Calculations on CsTlGeI4 [I4mm] with DFT-HSE06 yield a calculated band gap of 1.2 eV. With DFT-r2SCAN, we obtain for RbKFe4S6 [Amm2] a quadrupole coupling size (K) of 0.582 MHz, a highest NQR line (K) of 0.291 MHz, a field gradient Vzz (Fe) of 3.03 ×10²¹ V/m² and a field gradient's asymmetry (Fe) of 0.43.